HfAg2GeO5 (No. 62) by r2SCAN → density ρ 8.25 g/cm³, E_compound − E_competing phases 30 meV/atom, cohesive energy Ec 5.26 eV/atom
Ir6Ge (No. 139) by r2SCAN → density ρ 19.18 g/cm³, E_compound − E_competing phases 249 meV/atom, cohesive energy Ec 6.51 eV/atom, density of states at the Fermi level 0.95 per eV per atom
HfPtGe (Pnma) by r2SCAN+D4 → density ρ 14.80 g/cm³, E_compound − E_competing phases 93 meV/atom, density of states at the Fermi level 0.05 per eV per atom
FeScAs2 (No. 156) by r2SCAN → density ρ 4.92 g/cm³, E_compound − E_competing phases 308 meV/atom, cohesive energy Ec 4.15 eV/atom, density of states at the Fermi level 0.06 per eV per atom
NbIn2O3 (No. 2) by r2SCAN → density ρ 6.37 g/cm³, E_compound − E_competing phases 28 meV/atom, cohesive energy Ec 5.23 eV/atom, density of states at the Fermi level 0.15 per eV per atom
NiSi9 (No. 194) by r2SCAN → density ρ 2.51 g/cm³, E_compound − E_competing phases 305 meV/atom, cohesive energy Ec 4.47 eV/atom, density of states at the Fermi level 0.32 per eV per atom
ScFeZn2O5 (No. 26) by r2SCAN+U → density ρ 4.96 g/cm³, E_compound − E_competing phases 15 meV/atom
SrC2 (No. 12) by r2SCAN+rVV10 → density ρ 3.28 g/cm³, cohesive energy Ec 5.93 eV/atom [measured: SrC2 (tetragonal, I4/mmm): density 3.2 g/cm³]
V3MgSi2O8 (No. 15) by r2SCAN+U → density ρ 4.35 g/cm³, E_compound − E_competing phases 19 meV/atom
ZrAu2PtO5 (No. 6) by r2SCAN → density ρ 10.59 g/cm³, E_compound − E_competing phases 90 meV/atom, cohesive energy Ec 4.99 eV/atom
CaNiMoO6 (No. 2) by r2SCAN+U → density ρ 4.57 g/cm³, E_compound − E_competing phases 63 meV/atom
Al3Si4Sb3 (No. 4) by r2SCAN+rVV10 → density ρ 3.57 g/cm³, E_compound − E_competing phases 49 meV/atom, cohesive energy Ec 3.98 eV/atom
Ni3Cu2S4 (No. 166) by r2SCAN+rVV10 → density ρ 5.08 g/cm³, E_compound − E_competing phases 82 meV/atom, cohesive energy Ec 4.25 eV/atom, density of states at the Fermi level 0.65 per eV per atom
Bi3ScCa6N2 (No. 139), ISPIN = 1 by r2SCAN+rVV10 → density ρ 5.30 g/cm³, cohesive energy Ec 4.15 eV/atom
NiGe3 (No. 2) by r2SCAN → density ρ 6.32 g/cm³, E_compound − E_competing phases 57 meV/atom, cohesive energy Ec 4.15 eV/atom, density of states at the Fermi level 0.21 per eV per atom
Sn5In2V3 (No. 64) by r2SCAN → density ρ 7.11 g/cm³, E_compound − E_competing phases 61 meV/atom, cohesive energy Ec 3.54 eV/atom, density of states at the Fermi level 0.24 per eV per atom
Al8Fe5 (No. 217) by r2SCAN → density ρ 4.81 g/cm³, cohesive energy Ec 4.21 eV/atom, density of states at the Fermi level 0.39 per eV per atom
CrFeMnLaN4 (No. 129) by r2SCAN → density ρ 6.17 g/cm³, E_compound − E_competing phases 223 meV/atom, cohesive energy Ec 4.96 eV/atom, density of states at the Fermi level 0.42 per eV per atom
TiAl2AuS5 (No. 7) by r2SCAN+rVV10 → density ρ 4.39 g/cm³, E_compound − E_competing phases 52 meV/atom, cohesive energy Ec 4.66 eV/atom, density of states at the Fermi level 0.14 per eV per atom
FeMn (No. 74) by r2SCAN → density ρ 7.05 g/cm³, E_compound − E_competing phases 98 meV/atom, cohesive energy Ec 3.85 eV/atom, density of states at the Fermi level 0.45 per eV per atom
AgSe2 (No. 58), ISPIN = 1 by r2SCAN+rVV10 → density ρ 6.38 g/cm³, cohesive energy Ec 2.94 eV/atom, density of states at the Fermi level 0.434 per eV per atom
SnCu6 (No. 11) by r2SCAN → density ρ 8.89 g/cm³, E_compound − E_competing phases 24 meV/atom, cohesive energy Ec 3.78 eV/atom, density of states at the Fermi level 0.28 per eV per atom
RbSc3In3(NO2)F20 (P-1) by r2SCAN → density ρ 3.58 g/cm³, E_compound − E_competing phases 17 meV/atom, cohesive energy Ec 4.69 eV/atom
MnTcO3 (C2/c) by r2SCAN+U → density ρ 5.81 g/cm³, E_compound − E_competing phases 50 meV/atom